Calculated properties

Ba₂Ge (space group Pnma), electron carriers / r2SCAN with spin–orbit coupling (remark: The undoped crystal's own electrons and holes change the coefficient by 10 μV/K or more up to 10¹⁸ per cm³ at 300 K, up to 10¹⁹ at 600 K and up to 10²⁰ at 900 K, and the second set's often at heavier doping and lower temperature too. Those values hang on the gap, and on giving electrons and holes the same relaxation time. r2SCAN usually makes a gap too narrow. HSE06 gives these bands a gap of 0.33 eV) / Seebeck coefficient at 900 K (doping 1e+18 per cm³): -41 μV/K
Sc4Co2RuGa (space group R-3m) / r²SCAN / Curie Weiss temperature: -33 K
CdS2O7 (space group P21/c), at 300 K / r²SCAN / frequency below which heat is carried in 100 nm grains (50%): 38 cm-1 / frequency below which heat is carried in 100 nm grains (90%): 150 cm-1
Sc4Zr3O12 (space group P1), holes / r2SCAN with spin–orbit coupling (remark: The holes are so heavy that they may hop rather than move in bands, which the calculation assumes) / highest power factor over relaxation time (300 K): 9.5 ×10¹⁰ W/(m K² s) / highest power factor over relaxation time (600 K): 12 ×10¹⁰ W/(m K² s) / highest power factor over relaxation time (900 K): 12 ×10¹⁰ W/(m K² s)
PtIn₂ on an InP(100) substrate / r2SCAN with HSE06 band edges (remark: this method failed its lab check) / electron barrier: 0.56 eV / hole barrier: 0.77 eV
Sr₂LaIrO₆ (space group R-3) / r²SCAN / field gradient Vzz (Ir): -28.1 ×10²¹ V/m² / field gradient's asymmetry (Ir): 0.00 / quadrupole coupling size (Ir): 554 MHz / highest NQR line (Ir): 277 MHz
TiMnAl₆ (space group P4/mmm) / r2SCAN with spin–orbit coupling / orbital moments (spins along c, Mn): 0.017 μB / orbital moments (spins along a, Mn): 0.020 μB
Ti3PdIn2 (space group P4/mmm) / r²SCAN / Curie Weiss temperature: 199 K / fastest magnon speed: 33 km/s
AgZn₂AlTe₄ (space group I-42m), Mn(Zn) defect, at the allowed chemical potentials that minimize its formation energy / r2SCAN+rVV10 with HSE06 band edges / formation energy with Fermi level in mid gap: 0.06 eV
Au2SCl2 (space group P-1) / r2SCAN+rVV10 shifted to the HSE06 gap / direct absorption at 589 nm: 51 per μm
Yb₂OsB₆ (space group Pbam), recoil-free γ-ray resonance absorption by osmium-189 / r²SCAN / isomer shift against a source of ¹⁸⁹Ir (Os): -0.13 mm/s / quadrupole coupling (Os): 4.85 mm/s / field gradient Vzz (Os): 6.80 ×10²¹ V/m² / field gradient's asymmetry (Os): 0.87
K₂RhO₃ (space group P6₃/mcm) / HSE / calculated least direct gap: 1.66 eV
Y4RhIr (space group C2/c) / r²SCAN / field gradient Vzz (Ir): 18.9 ×10²¹ V/m² / field gradient's asymmetry (Ir): 0.69 / quadrupole coupling size (Ir): 372 MHz / highest NQR line (Ir): 200 MHz
TaVRhPt (space group Pmmm) / r²SCAN / field gradient's asymmetry (Rh): 0.49 / field gradient Vzz (Pt): -6.72 ×10²¹ V/m² / field gradient's asymmetry (Pt): 0.18
Mg₁₄CoSb (space group P-6m2) / r²SCAN / mean Bader charge (Co): -3.92 e / mean Bader charge (Sb): -2.65 e
Ca₆Si₂N (space group Fm-3m) / r²SCAN / electrons per atom (filled shells, Si 3p): 4.4 / band centre from the valence band top (filled shells, Si 3p): -1.09 eV / electrons per atom (filled shells, N 2p): 4.9 / band centre from the valence band top (filled shells, N 2p): -2.78 eV
Sc4Rh2PtSn (space group R-3m) / r²SCAN / field gradient Vzz (Pt): 4.97 ×10²¹ V/m² / field gradient's asymmetry (Pt): 0.00
Y2ZrCo2 (space group P4/mbm) / r2SCAN with spin–orbit coupling / orbital moments (spins along c, Zr): -0.020 μB / orbital moments (spins along a, Zr): -0.017 μB
Nb₄Ru₅Ir (space group P-1), recoil-free γ-ray resonance absorption by iridium-193 / r²SCAN / quadrupole splitting (Ir): 1.47 mm/s / field gradient Vzz (Ir): 9.10 ×10²¹ V/m² / field gradient's asymmetry (Ir): 0.52
LiAu2Zn2 (space group C2/m) / r²SCAN / field gradient Vzz (Au): -8.80 ×10²¹ V/m² / field gradient's asymmetry (Au): 0.04
HfZr₂IrAg₂Al₃ (space group Amm2), recoil-free γ-ray resonance absorption by iridium-193 / r²SCAN / quadrupole splitting (Ir): -2.20 mm/s / field gradient Vzz (Ir): -14.3 ×10²¹ V/m² / field gradient's asymmetry (Ir): 0.01
Co4Ni2Rh3 (space group C2/m) / r2SCAN with spin–orbit coupling / orbital moments (spins along [4 0 −1], Ni): 0.051 μB / orbital moments (spins along [0.24 0 1], Ni): 0.054 μB
SrCaAl (space group C2/m) / r²SCAN / resistivity times mean free path along worst axis: 72.3 ×10⁻¹⁶ Ω m²
MnMoTeO6 (space group P21212), at 300 K / r2SCAN+U+rVV10 / median speed (heat carriers): 2.1 km/s